[LAK on r²SCAN geometries] gallium zinc oxide (amorphous, 1 Ga per 1 Zn), O atom (bonded to 3 Ga; to 4 Ga without the defect; 3.29 Å from the defect) at an O vacancy (charge +2; the missing O was bonded to 1 Ga and 2 Zn; nearest metals Ga at 1.8 Å, Zn at 2.1 Å, Zn at 2.2 Å, Ga at 3.2 Å and Zn at 3.5 Å) (remark: such values missed their lab check; a learned potential made the glass): nuclear quadrupole coupling constant C_Q of ¹⁷O = 4.33 MHz
[B2GP-PLYP-D3(BJ)//ωB97X-D3(BJ)] gaseous AsH2(CF3), name: (trifluoromethyl)arsine: vertical ionization energy = 10.87 eV, AIE = 10.04 eV
[PBEsol + defect scattering theory] Ag (space group Fm-3m), interstitial S atom: Δρ_0/c in the dilute limit = 9.98 μΩ cm per at.%
[HSE06-D3(BJ)//r²SCAN+rVV10] a-Si2N2O with NH2, OH and NH surface densities of 1.7, 3.4 and 3.4 nm⁻², reaction N-H* + BCl3 → N-BCl2* + HCl, 1.18 nm² cell (remark: r2SCAN+rVV10 missed its lab check on barriers; its edge-sharing tetrahedra may be unusually reactive; one patch of a glass that a learned potential made; the slab has a lower form): transition-state level, with the zero of energy at the separated reactants = -0.92 eV
[rev-vdW-DF2] surface reaction CHNH_ads → CH_ads + NH_ads at the Co/Si-terminated (110) surface of CoSi2 (remark: this method missed its lab check): activation energy (E_a) relative to the adsorbed reactant state = 0.96 eV
[DLPNO-CCSD(T)/CBS//B3LYP-D4 plus ωB97M-V/SMD solvation] reaction Si(NH2)3(NHCH3) + H3PO4 → CH3(NH2) + Si(NH2)3(OP(O)(OH)2) in water, undissociated molecules at 1 mol/L in pure water, no explicit solvent (remark: checked against only a few measurements): ΔG_rxn at 25 °C = -90.8 kJ mol⁻¹
[r²SCAN+rVV10 on rev-vdW-DF2 geometries] clean (111) facet of Cu2O, ordered monolayer of the phosphonic acid C10H6F17O3P (R-PO(OH)2 → RPO3H* + H*, R = 1H,1H,2H,2H-perfluorodecyl, H* on a surface anion), 2.15 molecules per nm², 2 per cell (remark: not checked against measurements; a non-stoichiometric surface may be more stable; a proton has passed between the heads, so the equation gives their average form; includes a rearrangement of the surface): ΔE_rxn per molecule (vs uncoated surface + gas, negative if favourable) = -3.26 eV
[r²SCAN-D4/SMD//B3LYP-D4 with no outer waters and a literature proton hydration energy] aqueous equilibrium [In(C10H12N2O8)(H2O)2]⁻ ⇌ [In(C10H12N2O8)(OH)]²⁻ + H2O + H⁺, ligand, in any protonation state: ethylenediaminetetraacetate (remark: the same calculation in ωB97M-V/SMD missed its lab check; the method's mean absolute error on like measurements is 4.0 log units): acid dissociation exponent at 25 °C = 7.6